{"formula": "orthorhombic RhIr2W", "sg": "No. 63", "xc": "BEEF-vdW", "heat of formation [eV/atom]": -0.32}